Calculated properties

B2 cobalt aluminide (Pm-3m), -0.5% biaxial strain parallel to (110) by EAM (force field) → ΔE vs. the undeformed cell 0.606 meV per atom, average in-plane normal stress (+ tensile, − compressive) -1.796 GPa